First-principles data

| formula | symmetry | system | functional | remark | result |
|---|---|---|---|---|---|
| HfO2 | Pca21 | Zr on Hf's site next to interstitial O, charge -1, spin 1/2, about C1 symmetry, nucleus: Hf with 7 O at 2.05 to 2.22 Å, 2.07 Å from the atom with the most spin | HSE06 | this charge is never the stable one; the electron may be partly the host's own | ∫(ρ↑ − ρ↓) dV over the atom's Voronoi cell -0.009 electrons; p-orbital spin population in the atom's PAW sphere -0.001 electrons; d-projected spin magnetization within the atom's PAW sphere -0.009 electrons |
| diamond cubic Si | Fd-3m | Sn on Si's site next to interstitial Co, charge +1, spin 1, about C2v symmetry, nucleus: Si with 4 Si at 2.35 to 2.39 Å and 1 Co at 2.40 Å, 2.4 Å from the atom with the most spin, mean of 2 alike | HSE06 | - | ∫(ρ↑ − ρ↓) dV over the atom's Voronoi cell 0.034 electrons; s-orbital spin population in the atom's PAW sphere 0.002 electrons; p-orbital spin population in the atom's PAW sphere 0.020 electrons; d-projected spin magnetization within the atom's PAW sphere -0.003 electrons |